Simulation summary

Formula & Symmetry & Method & Largest local magnetic moment (spin contribution) [Bohr magnetons] \\
\hline
Na$_{3}$Ag$_{2}$NiO$_{4}$ & Pmn2$_{1}$ & PBE+U & 2.040 \\
EuCu$_{5}$InAl$_{6}$ & Imm2 & PBE+U & 6.690 \\